amorphous Si2N2O (1.7 NH2/nm², 3.4 OH/nm², 3.4 NH/nm²), reaction N-H* + Hf(MeCp)2Me(OMe) → N-Hf(MeCp)2Me* + MeOH (Hf(MeCp)2Me(OMe) = methoxo(methyl)bis(methylcyclopentadienyl)hafnium), 1.18 nm² surface unit cell
functional: HSE06-D3(BJ)//r2SCAN+rVV10
remark: not checked against measurements; its edge-sharing tetrahedra may be unusually reactive; one patch of a glass that a learned potential made; the slab has a lower form
energy change of reaction from isolated reactants to adsorbed products: -0.68 eV
energy of the separated products relative to the separated reactants: 0.03 eV
reaction energy for desorption of the gaseous product: 0.71 eV

β-Si3N4(0001) with 6.0 OH and 6.0 NH per nm², carrying the product of O-H* + Mo(C6H6)2 → O-Mo(C6H6)(C6H6·H)*, reaction Mo(C6H6)(C6H6·H)* + H2 → MoH(C6H6)* + C6H6·H2, 1.50 nm² surface unit cell
functional: optB88-vdW//r2SCAN+rVV10
remark: not checked against measurements; the slab has a lower form
energy change of reaction from isolated reactants to adsorbed products: 0.35 eV
energy of the separated products relative to the separated reactants: 0.80 eV
reaction energy for desorption of the gaseous product: 0.45 eV